Simulation summary

formula & symmetry & system & functional & remark & result \\
\hline
alpha-quartz silicon(IV) oxide & - & tin incorporated on the silicon sublattice paired with fluorine incorporated on the oxygen sublattice, total spin moment of 0 μB in the +1 charge state and 1 μB in the 0 charge state, with a metastable structure in the +1 charge state & r2SCAN meta-GGA & it has rearranged away from the named sites; such energies were too low in their lab check & vertical emission energy for radiative capture of an electron by the defect in charge state +1 1.81 eV; vertical defect-to-conduction-band transition energy, initial charge 0 5.47 eV; vertical emission energy for radiative capture of a hole by the defect in charge state 0 1.14 eV; vertical absorption energy for exciting a valence band electron to the defect at charge +1 4.80 eV \\
monoclinic HfO2 & P21/c & C on O's site next to Sn on Hf's site, on the O site with 3 Hf neighbours at a mean 2.08 Å, net spin 1 μB at charge +3 and 0 μB at charge +2 & r2SCAN meta-GGA & it has rearranged away from the named sites; one charge is never the lowest (negative U); such energies were too low in their lab check & vertical emission energy for radiative capture of an electron by the defect in charge state +3 1.81 eV; vertical defect-to-conduction-band transition energy, initial charge +2 4.22 eV \\